Simulation summary

crystal; functional; d(N_ads–Mo_surf), shortest [Å]; d(Si_ads–Mo_surf), shortest [Å]; d(H_ads–Mo_surf), shortest [Å]; maximum C-N bond length within the adsorbate [Å]; adsorbate N–Si bond length [Å]; adsorbate Si–H bond length [Å]
SiHN(CH₃)₂ on Mo(321); rev-vdW-DF2; 2.38; 2.45; 1.88; 1.48; 1.82; 1.70